Simulation summary

Formula & Space group & System & Functional & Result \\
\hline
ZrSnHfSe$_5$Te & Cm, monoclinic & - & rev-vdW-DF2 & theoretical band gap 0.00 eV \\
Al$_2$Zr$_6$P & P$\bar{6}$2m, hexagonal & - & hybrid DFT (HSE06) & energy of formation -0.71 eV/atom \\
TaLuAs$_2$ & P6$_3$/mmc, hexagonal & - & r²SCAN+rVV10 & energy of formation -0.98 eV/atom \\
Nb$_2$HfC$_2$ & Immm, orthorhombic & - & HISS+SOC & density of states within about 0.2 eV of the Fermi level 0.222 states/eV per atom \\
Ru$_5$Mo & P$\bar{6}$2m, hexagonal & - & MS0 & volume 13.7 Å³/atom \\
NaK$_2$H$_2$F & Cm, monoclinic & -2.4% biaxial strain in the (001) plane & DFT (r2SCAN) & static permittivity 10.4 \\
Sr$_2$Ge & Fm$\bar{3}$m, cubic & -0.5% uniaxial strain along [111] & AM05 & energy relative to the unstrained cell 0.094 meV/atom; uniaxial stress, positive in tension -0.161 GPa \\
W$_3$Nb & Immm, orthorhombic & - & DFT-LDA & energy of formation -0.07 eV/atom \\
Mn$_2$BaNAs & I4mm, tetragonal & - & SevenNet-0 (machine-learned potential) & lowest optical phonon at the zone centre (negative if imaginary) 76.56 cm⁻¹ \\
MgK$_2$BrClI$_2$ & Immm, orthorhombic & - & hybrid DFT (HSE06) & energy of formation -1.74 eV/atom \\
K2HfH6 & P-62m & +0.5% biaxial strain in the (0001) plane & DFT (PBEsol) & lowest optical phonon at the zone centre (negative if imaginary) 83.33 cm⁻¹; mean electronic relative permittivity 3.845; long-wavelength refractive index (mean over directions) 1.961; birefringence (extraordinary less ordinary index) 0.185 \\
Zn$_2$La$_4$SrBaO$_{10}$ & I422, tetragonal & - & DFT (r2SCAN) & mean electronic relative permittivity 4.398; long-wavelength refractive index (mean over directions) 2.097; birefringence (extraordinary less ordinary index) -0.037 \\